Simulation summary

| compound | symmetry | case | functional | remark | result |
|---|---|---|---|---|---|
| rock salt LaN | - | temperature: 600, bands: hse06 | Boltzmann transport at a constant relaxation time (r²SCAN's bands fitted to HSE06's, with spin-orbit coupling) | - | S (undoped, T = 600 K) -257 μV K⁻¹ |
| NbMo2Ga | P42/mmc | - | r2SCAN | - | ratio of the second-largest to the largest principal plasma energy 0.85; integrated solar absorptance A_sol of an optically flat surface 38 %; visible light transmission (VLT) at 10 nm film thickness 16 %; LSPR quality factor −ε′/ε″ (λ = 633 nm) 0.00; reflectance (633 nm) 56 %; difference in %R between polarizations (λ = 633 nm) 1 points |
| cubic Au3AsS3 | P-43m | (100) face | r²SCAN+rVV10 | may be polar | specific surface energy 0.50 J m⁻² |
| Li3MgZrNb3W4O24 | R3 | - | r2SCAN | - | density 5.97 g/cm³; energy relative to the most stable decomposition products 37 meV per atom; E_coh 6.31 eV/atom |
| Sr8LaHf3V6O27 | P-31m | - | r2SCAN | - | E_f -3.25 eV/atom |
| monoclinic TaV5C4 | C2/m | - | r²SCAN, for the best-conducting or the mean polarisation | above a zero of ε1 at 0.95 eV that is too damped to count | lowest plasmon energy (best-conducting or mean polarization) 23.53 eV |
| orthorhombic NiPd3O4 | Pnnm | - | r²SCAN+U | - | B0 173 GPa |
| trigonal Al2TeO6 | P-31m | (11-20) face | r2SCAN | - | ionization potential (IP) 8.00 eV |